[r2SCAN] InAl2P3 (C2/m): ρ_calc = 3.217 g/cm^3, mean nearest-neighbour distance = 2.325 angstrom, lattice constant a = 13.53 angstrom, unit cell dimension b = 3.942 angstrom, lattice parameter c = 11.33 angstrom, cell angle beta (conventional cell) = 116.6 deg
[r2SCAN] Zn₂In₂PNO₂ (Pm): ρ_calc = 5.773 g/cm^3, mean nearest-neighbour distance = 2.092 angstrom, lattice constant a = 5.697 angstrom, unit cell dimension b = 3.651 angstrom, lattice parameter c = 6.051 angstrom, cell angle beta (conventional cell) = 91.18 deg
[r2SCAN] Sc6MgZnO2 (Fm-3m): ρ_calc = 3.782 g/cm^3, mean nearest-neighbour distance = 2.389 angstrom, lattice constant a = 8.825 angstrom, avg. distance from Zn to its 12 NNs = 3.120 angstrom, avg. distance from Mg to its 12 NNs = 3.120 angstrom
[r2SCAN] TiVNi₂Si₃Ge (C2/m): ρ_calc = 6.184 g/cm^3, mean nearest-neighbour distance = 2.517 angstrom, lattice constant a = 6.920 angstrom, unit cell dimension b = 7.315 angstrom, lattice parameter c = 5.240 angstrom, cell angle beta (conventional cell) = 130.9 deg
[r²SCAN+D3(BJ)] Ga3Bi2SbSe6Te3 (P31m): ρ_calc = 6.672 g/cm^3, mean nearest-neighbour distance = 2.731 angstrom, lattice constant a = 6.847 angstrom, lattice parameter c = 9.841 angstrom, avg. distance from Sb to its 6 NNs = 3.014 angstrom, avg. distance from Bi to its 6 NNs = 3.006 angstrom
[PBEsol] Ti₃Cu₂AgS₈ (R3̄m): ρ_calc = 4.269 g/cm^3, mean nearest-neighbour distance = 2.289 angstrom, lattice constant a = 6.950 angstrom, lattice parameter c = 17.71 angstrom, avg. distance from Cu to its 4 NNs = 2.231 angstrom, avg. distance from Ag to its 4 NNs = 2.544 angstrom
[r2SCAN] HfZr₅O₆ (P6̄2m): ρ_calc = 7.885 g/cm^3, mean nearest-neighbour distance = 2.170 angstrom, lattice constant a = 5.277 angstrom, lattice parameter c = 6.380 angstrom, avg. distance from Zr to its 3 NNs = 2.235 angstrom, avg. distance from Hf to its 3 NNs = 2.112 angstrom
[PBEsol] InGaAl4P2As4 (C2/m): ρ_calc = 4.976 g/cm^3, mean nearest-neighbour distance = 2.571 angstrom, lattice constant a = 6.361 angstrom, unit cell dimension b = 11.49 angstrom, lattice parameter c = 6.370 angstrom, cell angle beta (conventional cell) = 110.3 deg